Computed values

Within r²SCAN, ThNH (P4/nmm, tetragonal) is found to have a bulk modulus B of 95 GPa.